Calculated properties

We ran r2SCAN on Hf solute at the Σ3 (112)[1-10] STGB in fcc Cu (area per solute atom of 0.63 nm²) (remark: this method missed its lab check) and found that its solute segregation energy to the lowest-energy site from a substitutional site in bulk Cu (negative if bound) is -0.58 eV.
When P at the coherent interface of Cu(111) with two sheets of h-BN (one solute atom per 0.66 nm², matched at 1:1 surface cells, rotated by 0°, BN strained by 0.7% and 0.7%) is calculated with RPBE+D4 (remark: not checked against measurements; an idealized interface, with no sites tried inside the BN), the solute segregation energy to the lowest-energy site from a substitutional site in bulk Cu (negative if bound) is -0.91 eV.
We ran PBEsol on Nb at the Cu(111)/3C-SiC(111) coincidence interface with Si-terminated SiC (one solute atom per 0.72 nm², with SiC strained -1.4% and -1.4% to fit a 13:9 surface-cell match at 13.9° rotation) (remark: not checked against measurements; an idealized interface, with no sites tried inside the SiC) and found that its solute segregation energy to the lowest-energy site from a substitutional site in bulk Cu (negative if bound) is -1.18 eV.
We ran r2SCAN on Pd-segregated Cu(001)/TiN(001) coincidence interface (solute at the most compressed of the Cu sites, 0.83 nm² of interface per solute, matching 13:9 surface unit cells, rotated 33.7°, TiN at 1.5% and 1.5% strain) (remark: not checked against measurements; an idealized interface, with no sites tried inside the TiN) and found that its energy of the segregated solute minus that of the solute on a substitutional site in bulk Cu is 0.10 eV.
When Ag at the Cu(111)/Mo(110) coincidence interface (Cu-site substitution (most open site), one solute atom every 1.11 nm², 10:8 lattice match of surface cells, rotated 5.3°, Mo under 0.3% and -1.7% strain) is calculated with r2SCAN (remark: not checked against measurements; an idealized interface, with no sites tried inside the Mo), the energy of the segregated solute minus that of the solute on a substitutional site in bulk Cu is 0.00 eV.
We ran PBEsol on Si at the Cu(111)/Ti(0001) coincidence interface (1 solute per 0.66 nm², 4:3 surface unit cell match, twist angle 30°, Ti strain -0.6% and -0.6%) (remark: not checked against measurements; an idealized interface, with no sites tried inside the Ti) and found that its solute segregation energy to the lowest-energy site from a substitutional site in bulk Cu (negative if bound) is -0.36 eV.
When interfacial La in the Cu(111)/bcc-Ta(110) coincidence-lattice supercell (1 solute per 0.78 nm², 14:10 surface unit cell match, twist angle 10.2°, Ta strain 3.1% and -2.7%) is calculated with r2SCAN (remark: not checked against measurements; an idealized interface, with no sites tried inside the Ta), the solute segregation energy to the lowest-energy site from a substitutional site in bulk Cu (negative if bound) is -0.72 eV.
When Mg at the coincidence boundary between Cu (111) and hexagonal wurtzite AlN (000-1) terminated by N (solute at the most stable interstitial site, one per 0.72 nm², 13:9 coincidence cell, 13.9° rotation, AlN strained by -2.2% and -2.2%) is calculated with r2SCAN (remark: not checked against measurements; an idealized interface, with no sites tried inside the AlN; the cell's two interfaces act on each other across the thin layer), the energy of the segregated solute minus that of the solute on a substitutional site in bulk Cu is -1.35 eV.